Calculated properties

With r2SCAN-D4//ωB97X-D3(BJ), we obtain for the gas-phase dissociative ionization e⁻ + Ni(CO)3(py) → Ni(CO)2(py) + CO⁺ + 2 e⁻ (py: pyridine) (remark: not checked against measurements) a thermochemical threshold energy at 0 K of 15.19 eV.

Calculations on the gas-phase dissociative ionization e⁻ + Ru(allyl)2(CO)2 → Ru(allyl)(CO)2 + allyl⁺ + 2 e⁻ with PBE0-D3(BJ)//ωB97X-D3(BJ) (remark: not checked against measurements) yield a thermochemical threshold energy at 0 K of 10.47 eV.

Calculations on bis(cyclopentadienyl)ruthenium adsorbed on chlorinated monoclinic HfO2(-111) slab with a terminal Cl density of 2.3 nm⁻² and a bridging Cl density of 6.9 nm⁻² (1.31 nm² supercell) with transition-state theory on rev-vdW-DF2//r2SCAN+rVV10 (remark: not checked against measurements; includes the strain of a crowded layer) yield a Arrhenius activation energy of molecular desorption (250 °C) of 0.34 eV, a log10 of the rate constant of molecular desorption in s⁻¹ (150 °C) of 12.0 and a log10 of the rate constant of molecular desorption in s⁻¹ (250 °C) of 12.8.

With RPBE//rev-vdW-DF2, we obtain for the reaction TaCl* + H* → Ta* + HCl* on Si-terminated TaSi2(10-12) an activation barrier from the separately adsorbed reactants of 3.01 eV.